Calculated properties

| Crystal | Symmetry | Theory | Result |
|---|---|---|---|
| SrHg2As2 | P-3m1 | r2SCAN+rVV10 | total magnetic moment per atom 0.00 μB/atom |
| Au2CuNi | P4/mmm, tetragonal | r2SCAN | total magnetic moment per atom 0.00 μB/atom |
| HfIn2GeTe6 | P-3, trigonal | PET-MAD, harmonic, on a structure that the potential relaxed and DFT didn't | lowest Γ-point optical phonon frequency from a machine-learned potential (negative if imaginary) 7 cm⁻¹; MLIP highest zone-center phonon frequency without the non-analytical correction 283 cm⁻¹; minimum phonon frequency over cell-doubling q-points with a machine-learned interatomic potential (negative values denote imaginary frequencies) 4 cm⁻¹; imaginary soft-mode frequency from an ML potential (most negative value, 0 if none) 0 cm⁻¹; MLIP maximum phonon frequency 283 cm⁻¹; ⟨ω_ph⟩ (ML potential) 110 cm⁻¹ |
| In3As4F9 | R-3m, rhombohedral | r2SCAN+rVV10 | total magnetic moment per atom 0.00 μB/atom |